Compound & Symmetry & Theory & Calculated direct band gap [eV] \\
\hline
monoclinic Cs$_2$AmS$_3$ & C2/m & HSE & 0.56 \\
triclinic Ba$_4$Fe$_4$O$_{11}$ & P1 & r2SCAN+U & 0.76 \\